Computed values

[PBE] Sc2InN3 (10-10) (space group P-3m1), 8.4 Å thick layer: surface energy γ = 2.6 J/m2
[r2SCAN] In2PSb (11-20) (space group R3m), 4.4 Å thick layer: EA = 3.5 eV